Calculated properties

Task: estimate the DFT (LDA) result for a neutral missing Au atom (v_Au) in AgAuS (P2_1/m, #11) (36-atom cell, from the pure elements) (remark: doubtful: it includes the strain energy of another functional's geometry).
Answer: formation energy 0.98 eV

Task: estimate the DFT-HSE06 result for a neutral missing Cu atom (v_Cu) in CsLiCu2Br4 (I222, #23) (32-atom cell, from the pure elements) (remark: doubtful: it includes the strain energy of another functional's geometry).
Answer: formation energy 0.65 eV

Q: What does DFT-r2SCAN give for a neutral native In interstitial (In_i) in InAl5PAs5 (P1, #1) (36-atom cell, from the pure elements) (remark: doubtful)?
A: The formation energy is 4.73 eV.

Task: estimate the SevenNet-0 (machine-learned potential) result for a neutral missing Ga atom (v_Ga) (site 1 of 3) in Y2RuNi3Ga4 (P-4m2, #115) (30-atom cell, from the pure elements).
Answer: formation energy 1.05 eV

Task: estimate the r²SCAN+rVV10 result for a neutral Fe antisite on the Pt site (Fe_Pt) in MoFe4Pt (F-43m, #216) (24-atom cell, from the pure elements) (remark: doubtful).
Answer: formation energy 1.32 eV

Task: estimate the DFT-r2SCAN result for a neutral native O interstitial (O_i) in PbC4O4 (I4_1/amd, #141) (36-atom cell, from the pure elements).
Answer: formation energy 2.55 eV

Task: estimate the WC result for a neutral N interstitial in NbSi2 (P3112) (27-atom cell, Si-rich) (remark: doubtful: it includes the strain energy of another functional's geometry).
Answer: formation energy 1.11 eV

Task: estimate the DFT-HSE06 result for a neutral Ba vacancy (site 1 of 2) in NaBa3Ta2O9 (P-3m1) (30-atom cell, from the pure elements) (remark: doubtful: it includes the strain energy of another functional's geometry).
Answer: formation energy 8.26 eV